Relaxed structures from a DFT study of In on Ga's site next to interstitial F in GaN (P63mc)

They can include metastable forms and reference structures, such as a clean host or a free molecule. Learned potentials proposed many of the starting structures, and made any amorphous part.

A periodic cell (FGa77InN78, charge -1), relaxed in HSE06:
157
Lattice="11.1469 -2.7582 5.178 -1.5924 -8.2745 10.356 6.3697 -5.5163 -10.356" pbc="T T T"
N 7.959 -6.439 -8.401
Ga 6.366 -7.35 -7.774
N 9.552 -7.355 -5.81
N 12.719 -7.368 -5.783
N 6.38 -7.325 -5.828
N 4.778 -4.597 -5.809
Ga 6.412 -9.171 -5.221
Ga 4.775 -6.44 -5.175
Ga 7.965 -6.426 -5.176
Ga 11.14 -6.436 -5.166
N 6.489 -9.129 -3.281
N 9.583 -9.19 -3.224
N 12.747 -9.198 -3.221
N 15.922 -9.195 -3.232
N 4.787 -6.421 -3.219
N 7.977 -6.416 -3.225
N 11.148 -6.435 -3.217
N 3.197 -3.691 -3.224
N 6.379 -3.669 -3.228
In 4.743 -10.134 -2.63
Ga 7.994 -10.113 -2.594
Ga 11.16 -10.115 -2.586
Ga 14.336 -10.118 -2.589
Ga 9.557 -7.353 -2.588
Ga 12.741 -7.357 -2.59
Ga 15.916 -7.361 -2.583
Ga 6.388 -7.334 -2.593
Ga 4.794 -4.591 -2.587
Ga 7.971 -4.586 -2.591
N 6.382 -12.886 -0.605
N 7.959 -10.114 -0.635
N 11.14 -10.099 -0.635
N 14.331 -10.095 -0.647
N 6.365 -7.362 -0.635
N 9.55 -7.353 -0.635
N 12.74 -7.353 -0.638
N 3.18 -7.331 -0.606
N 4.782 -4.597 -0.634
N 7.95 -4.612 -0.64
N 11.155 -4.608 -0.638
N 3.192 -1.846 -0.633
N 4.77 -10.117 -0.5
Ga 4.775 -11.976 0.021
Ga 7.961 -11.953 0.009
Ga 14.306 -11.958 -0.013
Ga 11.129 -11.946 -0.015
Ga 6.374 -9.193 0.026
Ga 9.551 -9.19 0
Ga 12.74 -9.191 0.002
Ga 4.78 -6.433 0.01
Ga 7.955 -6.44 -0.001
Ga 11.148 -6.438 -0.003
Ga 14.333 -6.44 0.002
Ga 3.19 -3.68 0
Ga 6.373 -3.671 0.003
Ga 9.551 -3.697 -0.016
Ga 1.599 -0.931 0.007
N 11.108 -11.946 1.943
N 11.134 -6.425 1.949
N 9.535 -3.707 1.941
N 9.527 -14.717 1.958
N 4.771 -11.966 1.973
N 7.951 -11.95 1.961
N 14.185 -11.764 1.966
N 3.17 -9.191 1.972
N 6.372 -9.194 1.974
N 9.546 -9.19 1.952
N 12.705 -9.139 1.953
N 1.586 -6.434 1.953
N 4.772 -6.445 1.961
N 7.952 -6.445 1.951
N 3.185 -3.682 1.951
N 6.352 -3.697 1.956
Ga 6.365 -12.876 2.592
Ga 9.541 -12.877 2.587
Ga 12.704 -12.867 2.577
Ga 4.77 -10.117 2.58
Ga 7.963 -10.114 2.594
Ga 11.144 -10.11 2.58
Ga 14.3 -10.02 2.621
Ga 3.174 -7.355 2.594
Ga 6.366 -7.358 2.596
Ga 9.55 -7.353 2.583
Ga 12.726 -7.325 2.588
Ga 1.594 -4.597 2.582
Ga 4.77 -4.608 2.59
Ga 7.95 -4.606 2.584
Ga 11.144 -4.588 2.579
Ga 6.321 -1.866 2.622
Ga 3.171 -1.845 2.593
N 14.326 -15.633 4.545
N 6.372 -12.866 4.541
N 9.555 -12.877 4.539
N 12.733 -12.869 4.547
N 1.596 -10.121 4.544
N 4.776 -10.115 4.535
N 7.967 -10.113 4.541
N 11.148 -10.112 4.536
N 3.184 -7.358 4.543
N 6.37 -7.354 4.543
N 9.557 -7.352 4.534
N 12.74 -7.346 4.539
N 1.625 -4.603 4.528
N 4.783 -4.599 4.539
N 7.961 -4.599 4.538
N 11.147 -4.589 4.534
Ga 12.733 -14.712 5.169
Ga 7.966 -11.955 5.169
Ga 11.144 -11.952 5.175
Ga 4.778 -11.95 5.175
Ga 14.312 -11.938 5.199
Ga 3.186 -9.197 5.176
Ga 6.368 -9.196 5.167
Ga 9.558 -9.191 5.172
Ga 12.73 -9.182 5.184
Ga 1.588 -6.438 5.179
Ga 4.772 -6.436 5.17
Ga 7.964 -6.436 5.174
Ga 11.148 -6.426 5.167
Ga 3.197 -3.679 5.18
Ga 6.37 -3.687 5.187
Ga 9.551 -3.678 5.173
N 12.738 -14.712 7.13
N 7.969 -11.963 7.109
N 11.144 -11.954 7.127
N 3.196 -9.197 7.13
N 6.372 -9.194 7.109
N 9.559 -9.192 7.117
N 1.612 -6.441 7.135
N 4.772 -6.427 7.11
N 7.967 -6.436 7.118
N 11.162 -6.424 7.109
Ga 7.963 -10.124 7.74
Ga 6.362 -7.351 7.741
Ga 9.555 -12.87 7.768
Ga 12.732 -12.876 7.772
Ga 1.618 -10.137 7.77
Ga 4.792 -10.107 7.773
Ga 11.143 -10.114 7.766
Ga 0.065 -7.428 7.799
Ga 3.199 -7.357 7.765
Ga 9.572 -7.347 7.754
N 7.952 -10.189 9.652
N 4.776 -10.114 9.721
N 11.162 -10.127 9.708
N 3.168 -7.358 9.718
N 6.3 -7.325 9.653
N 9.628 -7.315 9.671
Ga 9.537 -9.216 10.342
Ga 11.152 -11.956 10.36
Ga 3.191 -9.196 10.36
Ga 6.392 -9.18 10.369
F 7.989 -8.26 11.165
N 11.181 -12.008 12.31
N 9.644 -9.416 12.322
N 6.275 -9.245 12.378
Ga 7.944 -10.14 12.932

A periodic cell (FGa77InN78, charge -1), relaxed in DD-r2SCAN (18.4% exact exchange):
157
Lattice="11.0986 -2.7462 5.1569 -1.5855 -8.2385 10.3138 6.342 -5.4924 -10.3138" pbc="T T T"
N 7.923 -6.41 -8.366
Ga 6.337 -7.317 -7.742
N 6.352 -7.292 -5.804
N 9.51 -7.323 -5.786
N 12.663 -7.335 -5.759
N 4.756 -4.577 -5.785
Ga 6.385 -9.13 -5.2
Ga 4.753 -6.411 -5.153
Ga 7.93 -6.397 -5.154
Ga 11.091 -6.407 -5.144
N 6.461 -9.088 -3.268
N 12.691 -9.157 -3.208
N 15.852 -9.154 -3.219
N 9.541 -9.149 -3.211
N 4.766 -6.392 -3.206
N 7.942 -6.387 -3.212
N 11.099 -6.406 -3.204
N 3.183 -3.675 -3.211
N 6.351 -3.652 -3.214
In 4.719 -10.091 -2.623
Ga 7.959 -10.068 -2.583
Ga 11.111 -10.071 -2.574
Ga 14.274 -10.074 -2.577
Ga 6.36 -7.302 -2.582
Ga 9.515 -7.32 -2.577
Ga 12.685 -7.325 -2.579
Ga 15.846 -7.329 -2.572
Ga 4.773 -4.57 -2.575
Ga 7.935 -4.565 -2.579
N 6.354 -12.829 -0.602
N 7.924 -10.069 -0.633
N 11.091 -10.055 -0.632
N 14.268 -10.051 -0.644
N 3.166 -7.298 -0.603
N 6.336 -7.33 -0.633
N 9.508 -7.321 -0.632
N 12.684 -7.321 -0.635
N 4.761 -4.576 -0.631
N 7.915 -4.592 -0.637
N 11.106 -4.588 -0.635
N 3.178 -1.837 -0.63
N 4.748 -10.073 -0.498
Ga 4.753 -11.923 0.022
Ga 7.925 -11.9 0.01
Ga 11.079 -11.893 -0.014
Ga 14.242 -11.907 -0.012
Ga 6.346 -9.153 0.026
Ga 12.684 -9.151 0.003
Ga 9.508 -9.15 0.001
Ga 4.759 -6.404 0.01
Ga 7.92 -6.412 0
Ga 11.099 -6.41 -0.002
Ga 14.27 -6.412 0.002
Ga 3.176 -3.664 0.001
Ga 6.345 -3.654 0.004
Ga 9.508 -3.68 -0.015
Ga 1.592 -0.927 0.008
N 11.057 -11.893 1.936
N 9.504 -9.15 1.944
N 12.649 -9.098 1.945
N 1.578 -6.405 1.945
N 7.916 -6.417 1.943
N 11.084 -6.396 1.941
N 3.171 -3.665 1.943
N 6.324 -3.68 1.948
N 9.493 -3.692 1.933
N 9.485 -14.652 1.95
N 4.749 -11.914 1.965
N 7.916 -11.897 1.953
N 14.119 -11.709 1.958
N 6.343 -9.154 1.966
N 3.155 -9.15 1.965
N 4.75 -6.416 1.953
Ga 6.337 -12.819 2.582
Ga 9.498 -12.821 2.577
Ga 12.647 -12.81 2.568
Ga 4.748 -10.073 2.57
Ga 7.928 -10.069 2.584
Ga 11.094 -10.065 2.57
Ga 14.237 -9.974 2.611
Ga 3.16 -7.323 2.584
Ga 6.337 -7.325 2.586
Ga 9.508 -7.32 2.573
Ga 12.67 -7.291 2.578
Ga 1.586 -4.577 2.572
Ga 4.748 -4.587 2.58
Ga 7.915 -4.586 2.575
Ga 11.095 -4.567 2.569
Ga 6.292 -1.858 2.612
Ga 3.157 -1.836 2.583
N 14.263 -15.565 4.527
N 6.344 -12.809 4.522
N 9.513 -12.82 4.521
N 12.677 -12.813 4.528
N 1.588 -10.076 4.526
N 4.755 -10.07 4.516
N 7.931 -10.068 4.523
N 11.099 -10.068 4.517
N 3.169 -7.326 4.525
N 6.341 -7.321 4.524
N 9.515 -7.319 4.516
N 12.684 -7.313 4.521
N 1.618 -4.582 4.509
N 4.762 -4.578 4.521
N 7.925 -4.579 4.52
N 11.098 -4.568 4.516
Ga 12.676 -14.648 5.149
Ga 7.93 -11.902 5.148
Ga 6.339 -9.156 5.147
Ga 4.75 -6.407 5.149
Ga 11.099 -6.397 5.146
Ga 4.756 -11.898 5.155
Ga 11.094 -11.899 5.155
Ga 14.249 -11.886 5.179
Ga 3.172 -9.157 5.156
Ga 9.515 -9.15 5.151
Ga 12.673 -9.142 5.163
Ga 1.58 -6.41 5.159
Ga 7.928 -6.408 5.154
Ga 3.183 -3.662 5.16
Ga 6.342 -3.67 5.167
Ga 9.509 -3.661 5.153
N 12.682 -14.647 7.101
N 7.934 -11.911 7.08
N 11.095 -11.901 7.099
N 3.182 -9.157 7.101
N 6.344 -9.154 7.08
N 9.517 -9.151 7.088
N 1.604 -6.413 7.106
N 4.751 -6.399 7.081
N 7.932 -6.407 7.089
N 11.113 -6.396 7.08
Ga 9.513 -12.813 7.737
Ga 12.676 -12.819 7.741
Ga 1.612 -10.093 7.739
Ga 4.771 -10.062 7.743
Ga 7.928 -10.079 7.709
Ga 11.094 -10.07 7.735
Ga 3.185 -7.325 7.734
Ga 6.333 -7.319 7.71
Ga 9.53 -7.314 7.723
Ga 0.065 -7.397 7.769
N 7.916 -10.145 9.612
N 6.271 -7.293 9.613
N 9.587 -7.282 9.631
N 4.756 -10.069 9.683
N 11.113 -10.083 9.669
N 3.153 -7.326 9.679
Ga 11.103 -11.904 10.319
Ga 3.177 -9.156 10.319
Ga 9.494 -9.176 10.301
Ga 6.366 -9.138 10.329
F 7.956 -8.222 11.117
N 11.133 -11.957 12.26
N 9.602 -9.38 12.271
N 6.247 -9.203 12.328
Ga 7.909 -10.097 12.88

A periodic cell (FGa77InN78, charge -1), relaxed in r2SCAN:
157
Lattice="11.1433 -2.7573 5.1844 -1.5919 -8.2718 10.3687 6.3676 -5.5145 -10.3687" pbc="T T T"
N 7.955 -6.436 -8.412
Ga 6.363 -7.347 -7.782
N 9.548 -7.353 -5.817
N 12.714 -7.365 -5.79
N 6.377 -7.322 -5.836
N 4.776 -4.595 -5.817
Ga 6.41 -9.167 -5.228
Ga 4.773 -6.437 -5.179
Ga 7.962 -6.423 -5.181
Ga 11.135 -6.433 -5.171
N 6.489 -9.124 -3.288
N 9.579 -9.186 -3.229
N 12.742 -9.194 -3.226
N 15.916 -9.191 -3.237
N 4.785 -6.418 -3.224
N 7.974 -6.413 -3.23
N 11.144 -6.432 -3.222
N 3.196 -3.69 -3.229
N 6.376 -3.667 -3.232
In 4.737 -10.132 -2.635
Ga 7.991 -10.109 -2.596
Ga 11.156 -10.111 -2.587
Ga 14.331 -10.114 -2.591
Ga 12.736 -7.354 -2.592
Ga 15.911 -7.358 -2.584
Ga 6.385 -7.331 -2.595
Ga 9.553 -7.35 -2.59
Ga 4.792 -4.589 -2.588
Ga 7.968 -4.584 -2.592
N 6.38 -12.881 -0.606
N 7.956 -10.11 -0.637
N 11.136 -10.095 -0.636
N 14.326 -10.09 -0.649
N 6.362 -7.359 -0.637
N 9.546 -7.35 -0.637
N 3.179 -7.327 -0.607
N 12.735 -7.35 -0.639
N 4.78 -4.595 -0.635
N 7.947 -4.61 -0.641
N 11.151 -4.606 -0.639
N 3.19 -1.845 -0.635
N 4.767 -10.114 -0.499
Ga 4.772 -11.972 0.023
Ga 14.3 -11.952 -0.013
Ga 7.957 -11.948 0.011
Ga 11.124 -11.941 -0.013
Ga 6.372 -9.19 0.027
Ga 9.547 -9.187 0.001
Ga 12.735 -9.187 0.004
Ga 4.778 -6.43 0.012
Ga 7.951 -6.438 0.001
Ga 11.143 -6.435 -0.001
Ga 14.328 -6.438 0.003
Ga 3.188 -3.679 0.002
Ga 6.37 -3.669 0.005
Ga 9.547 -3.695 -0.015
Ga 1.598 -0.931 0.009
N 11.102 -11.941 1.945
N 9.53 -3.706 1.942
N 9.523 -14.712 1.96
N 4.768 -11.962 1.975
N 7.947 -11.945 1.963
N 14.173 -11.752 1.966
N 3.168 -9.187 1.974
N 6.369 -9.19 1.976
N 9.542 -9.187 1.953
N 12.699 -9.133 1.954
N 1.585 -6.431 1.954
N 4.77 -6.443 1.963
N 7.948 -6.443 1.953
N 11.129 -6.421 1.95
N 3.184 -3.68 1.953
N 6.349 -3.695 1.958
Ga 6.362 -12.871 2.597
Ga 9.537 -12.873 2.591
Ga 12.698 -12.861 2.582
Ga 4.767 -10.114 2.585
Ga 7.96 -10.11 2.599
Ga 11.139 -10.105 2.584
Ga 14.294 -10.012 2.627
Ga 3.172 -7.352 2.599
Ga 6.363 -7.355 2.601
Ga 9.546 -7.349 2.588
Ga 12.721 -7.32 2.592
Ga 1.593 -4.595 2.586
Ga 4.768 -4.606 2.595
Ga 7.946 -4.604 2.589
Ga 11.139 -4.585 2.583
Ga 6.317 -1.866 2.628
Ga 3.169 -1.844 2.598
N 14.321 -15.627 4.55
N 6.37 -12.861 4.546
N 9.551 -12.872 4.544
N 1.595 -10.117 4.549
N 4.774 -10.111 4.54
N 7.964 -10.109 4.546
N 11.144 -10.108 4.54
N 3.182 -7.355 4.548
N 6.367 -7.351 4.548
N 9.553 -7.349 4.539
N 12.735 -7.342 4.544
N 1.625 -4.601 4.532
N 4.781 -4.597 4.544
N 7.957 -4.597 4.543
N 11.143 -4.587 4.538
N 12.728 -12.865 4.551
Ga 12.728 -14.707 5.177
Ga 7.962 -11.95 5.177
Ga 4.776 -11.945 5.183
Ga 11.139 -11.948 5.183
Ga 14.306 -11.934 5.207
Ga 3.185 -9.194 5.184
Ga 6.365 -9.193 5.175
Ga 9.554 -9.187 5.18
Ga 12.725 -9.178 5.192
Ga 1.587 -6.436 5.187
Ga 4.769 -6.433 5.178
Ga 7.961 -6.433 5.182
Ga 11.144 -6.423 5.174
Ga 3.196 -3.677 5.189
Ga 6.367 -3.685 5.196
Ga 9.548 -3.676 5.181
N 12.733 -14.707 7.138
N 7.966 -11.959 7.116
N 11.14 -11.949 7.135
N 3.195 -9.194 7.138
N 6.37 -9.19 7.117
N 9.555 -9.188 7.125
N 1.611 -6.439 7.143
N 4.771 -6.424 7.118
N 7.964 -6.433 7.127
N 11.158 -6.421 7.116
Ga 9.551 -12.865 7.779
Ga 12.727 -12.871 7.783
Ga 1.618 -10.134 7.781
Ga 4.79 -10.103 7.784
Ga 7.96 -10.12 7.751
Ga 11.139 -10.111 7.777
Ga 0.067 -7.428 7.812
Ga 3.198 -7.354 7.777
Ga 6.359 -7.348 7.752
Ga 9.569 -7.344 7.764
N 7.948 -10.185 9.662
N 4.774 -10.11 9.733
N 11.159 -10.124 9.719
N 3.166 -7.355 9.729
N 6.297 -7.322 9.664
N 9.626 -7.311 9.681
Ga 11.148 -11.952 10.374
Ga 3.189 -9.193 10.375
Ga 6.389 -9.177 10.384
Ga 9.534 -9.214 10.356
F 7.989 -8.255 11.181
N 11.179 -12.006 12.325
N 9.643 -9.422 12.334
N 6.27 -9.241 12.393
Ga 7.941 -10.138 12.95
